formula & space group & system & method & result \\
\hline
In_2 cluster on monolayer MoSe2 & - & lowest flat-lying form & r2SCAN+rVV10 & shortest In-In distance in the cluster 3.17 Å; shortest distance to a surface Se atom 2.86 Å; net Bader charge of the cluster 0.68 e; net spin magnetisation of the cluster by Hirshfeld partitioning 1.0 Bohr magnetons; energy to detach the cluster from the support with its shape held frozen (positive if bound) 1.35 eV \\
α-alumina & R-3c, No. 167 & nearest-neighbor Y_Al–Si_Al pair, charge +1 & r²SCAN & 3-atom average of the O net atomic charge (Bader) at 1.5 Å from the defect center -1.62 e; mean net Bader charge of 3 oxygen atoms located 2.8 Å from the center of the defect (algebraically lower of 2 site types there) -1.66 e; q_Bader(O) at 2.8 Å from the defect centre (mean of 3 atoms, higher-valued of 2 distinct sets there) -1.60 e; 2-atom average of the Al net atomic charge (Bader) at 2.9 Å from the defect center 2.51 e; 3-atom average of the Al net atomic charge (Bader) at 3.0 Å from the defect center 2.51 e; 2-atom average of the O net atomic charge (Bader) at 4.3 Å from the defect center -1.67 e \\